Simulation summary

Compound; Symmetry; Method; Cell volume per atom [Å³/atom]
CdSc3N; Pm-3m, no. 221; r²SCAN; 17.7
ordered In0.5Al0.5P; C2/m, no. 12; r²SCAN; 18.4